Calculated properties

| crystal | space group | theory | result |
|---|---|---|---|
| Tl2AgI3 | R-3 | DFT-PBE | density ρ 6.63 g/cm^3; energy relative to competing phases 26 meV per atom; cohesive energy of the solid 2.27 eV/atom |
| LaIrAl | P4/nmm | DFT-PBE | density ρ 9.04 g/cm^3; cohesive energy of the solid 5.79 eV/atom; electronic density of states at the Fermi level N(E$_{F}$) 0.81 per eV per atom |
| AsClCo$_{2}$O$_{4}$ | P2$_{1}$/m, no. 11 | DFT-r2SCAN | density ρ 4.36 g/cm^3; energy relative to competing phases 16 meV per atom; cohesive energy of the solid 4.38 eV/atom |
| NaO$_{3}$Pa | Im-3, no. 204 | DFT-r2SCAN | density ρ 6.77 g/cm^3; energy relative to competing phases 16 meV per atom; cohesive energy of the solid 6.49 eV/atom |